DFT results

* solid Mo(C12H10N3)2(NtBu)2 (C12H10N3 has SMILES c1ccc(N=N[N-]c2ccccc2)cc1), molecular solid crystallizing in P21/c, primitive cell containing 4 formula units: rev-vdW-DF2 Mo-N bond length (avg.) 2.075 Å, shortest intermolecular C···H distance 2.58 Å, minimum intermolecular C–C distance 3.34 Å, minimum intermolecular H–H distance 2.21 Å